Calculated properties

r²SCAN run on TaRuSi (P-62m) finished: average QTAIM charge of Ta = 1.35 e, average QTAIM charge of Ru = -0.94 e, average QTAIM charge of Si = -0.41 e
r²SCAN run on FeVNb2 (P4/mmm, No. 123) finished: average QTAIM charge of Nb = 0.29 e, average QTAIM charge of V = 0.20 e, average QTAIM charge of Fe = -0.79 e
r²SCAN run on Zn2Ag5Ca4 (P2/m, No. 10) finished: average QTAIM charge of Ca = 1.38 e, average QTAIM charge of Ag = -0.87 e, average QTAIM charge of Zn = -0.60 e
r²SCAN+rVV10 run on Rb4HCl2F (P2/m, No. 10) finished: average QTAIM charge of Rb = 0.84 e, average QTAIM charge of H = -0.77 e, average QTAIM charge of Cl = -0.85 e, average QTAIM charge of F = -0.89 e